Calculated properties

When WSi on amorphous Al2O3 is calculated with r²SCAN (remark: a learned potential made the glass; this method failed a lab check: effective work function on HfO₂), the effective gate work function φm,eff is 4.170 eV.
We ran r²SCAN on a crystalline Cr3Au electrode on a-ZrO2 (remark: a learned potential made the glass; this method failed its lab check) and found that its effective gate work function φm,eff is 4.027 eV.
We ran r²SCAN on a crystalline Hf3ZrN4 electrode on a-HfSiO4, with 4.5 O/nm² at the interface (remark: a learned potential made the glass; this method failed its lab check) and found that its effective gate work function φm,eff is 4.333 eV.
We ran r²SCAN on crystalline NbPd on amorphous ZrO2 (remark: a learned potential made the glass; this method failed its lab check) and found that its effective gate work function φm,eff is 3.966 eV.
When Ru3Lu on amorphous HfO2 is calculated with r²SCAN (remark: a learned potential made the glass; this method failed a lab check: effective work function on HfO₂), the effective gate work function φm,eff is 3.810 eV.
We ran r²SCAN on a La3Cd electrode on a-ZrO2 (remark: a learned potential made the glass; this method failed a lab check: effective work function on HfO₂) and found that its effective gate work function φm,eff is 3.589 eV.
When crystalline AlTi on amorphous ZrO2 with 7 O/nm² between them is calculated with r²SCAN (remark: a learned potential made the glass; this method failed its lab check), the effective gate work function φm,eff is 3.642 eV.
We ran r²SCAN on a largely disordered NiSr electrode on a-ZrO2, with 7 O/nm² at the interface (remark: a learned potential made the glass; this method failed its lab check) and found that its effective gate work function φm,eff is 3.598 eV.